DFT results

DFT (PBEsol) gives a (100)-oriented surface of Mo₂AsP (Pmn2₁) (slab thickness = 8.2 Å) a density of electronic states g(E) within roughly 0.2 eV on either side of the Fermi level of 0.775 states/eV per atom.
PET-OMat-S (machine-learned potential) predicts that Na2TaNbS6 (R3) has a formation enthalpy of -1.00 eV atom⁻¹.
DFT (PBEsol) gives SiO₂ (I4̄) a calculated largest gap near EF of 5.610 eV and a calculated E_LUMO − E_HOMO of 5.610 eV. In experiments on SiO2 (phase not stated), the band gap is 9.0 eV (300 K).
PBE+D3(BJ) gives a neutral Hᵢ center in TiS₂ (P3̄m1) (calculated in a cell of 27 atoms) a maximum change in position of a host atom of 0.114 Å.